Computed values

model SiOCH: methylated a-SiO₂, 2.8 Si-CH₃ nm⁻², 1.4 OH nm⁻², reaction O-H* + Ru(cymene)(chd) → O-Ru(cymene)(chd·H)* (Ru(cymene)(chd) = (1,3-cyclohexadiene)(p-cymene)ruthenium) at a full inhibitor layer of (dimethylamino)trimethylsilane (bound by SiMe3(NMe2) + H* → SiC3H9* + C2H7N; 0.7 per nm²), 1.45 nm² periodic slab, gas held at 10 Pa | transition-state theory on rev-vdW-DF2//r2SCAN+rVV10 (remark: not checked against measurements; from a constrained structure, not a true saddle; one patch of a glass that a learned potential made; the slab may have a lower form; with estimated vibrations) | Arrhenius activation energy of the reaction from the adsorbed state at 250 °C: 1.68 eV | log10 of the rate constant from the adsorbed state in s⁻¹ at 250 °C: -4.4 | log10 of the reverse rate constant in s⁻¹ at 250 °C: 1.7 | base-10 logarithm of the per-site forward rate in s⁻¹ at 250 °C, assuming no reverse reaction: -13.2